Simulation summary

Formula  System  Functional  Remark  ¹⁷O quadrupolar coupling constant C_Q [MHz]  Asymmetry parameter of the nuclear quadrupole interaction
amorphous InGaZnO4 of low density (5.24 g/cm³)  O atom (bonded to 1 Ga and 2 Zn; 3.65 Å from the defect) at interstitial H (charge -1; as a hydroxyl; nearest metals Ga at 2.4 Å, Zn at 2.5 Å, Zn at 2.5 Å, In at 2.6 Å and In at 3.1 Å)  r2SCAN  such values missed their lab check; a learned potential made the glass; metals trap two of the electrons, and in HSE06 such forms are almost never as stable as charge +1; includes a lasting rearrangement of the glass  5.13  0.66